* CaPdIn5 (P4/mmm), neutral In on the Ca site, 28-atom host supercell: DFT (PBEsol) DOS near EF (about ±0.4 eV) 0.386 states/eV per atom